NaCdSe (P1̄) by r2SCAN+rVV10 -> mean electron effective mass 0.43 m_e
Cu₂PtGa (Pmmn) by r2SCAN -> computed band gap 0.00 eV
Pu2Br2Cl3 (C2/m) by HSE06 -> computed least direct gap 0.70 eV
C₅H₇BrO₂ (P2₁2₁2₁) by r2SCAN+rVV10 -> electron density of states mass 7.2 m_e, effective density of conduction states at 300 K 4.8e+20 per cm³, distance to the next conduction band 0.00 eV, hole mass 4.9 m_e, hole density of states mass 6.8 m_e, effective density of valence states at 300 K 4.5e+20 per cm³
C₁₉H₁₄Cl₂O₃ (P2₁) by r2SCAN+rVV10 -> electrons per atom (filled shells, C 2p) 2.7, band centre from the valence band top (filled shells, C 2p) -4.50 eV, electrons per atom (filled shells, H 1s) 0.7, band centre from the valence band top (filled shells, H 1s) -5.27 eV, electrons per atom (filled shells, O 2p) 4.5, band centre from the valence band top (filled shells, O 2p) -3.37 eV
YbCd₃O₄ (Cmmm) by r2SCAN -> magnetisation 0.045 T, spin polarisation at Fermi level -90 %
BaAu₂InBi (I4̄m2) by r2SCAN+rVV10 -> formation energy -0.57 eV/atom
Y2Rh4Ga5 (Fmmm) by r2SCAN -> electrons per atom (filled shells, Y 4d) 1.9, band centre from the Fermi level (filled shells, Y 4d) -2.24 eV, electrons per atom (filled shells, Rh 4d) 8.4, band centre from the Fermi level (filled shells, Rh 4d) -2.54 eV, electrons per atom (filled shells, Ga 4s) 1.1, band centre from the Fermi level (filled shells, Ga 4s) -7.16 eV
ordered NbGe₀.₅Si₀.₅Sb (P4̄m2) by r2SCAN -> interband ε2 (3 eV) 26, interband ε2 (5 eV) 20
TmTc₂ (P6₃/mmc) by r2SCAN -> states at the Fermi level per eV per atom of its element (Tm 5d) 0.48, states at the Fermi level per eV per atom of its element (Tc 4d) 1.28
C30H30N4O8 (P-1) by HSE06 -> computed band gap 2.49 eV
FeNi3Pd6 (P21/m) by r2SCAN -> volume 13.6 Å³/atom